DFT results

CaSrLi₂F₆ [R32] by HSE06 -> magnetic moment 0.0 μB/atom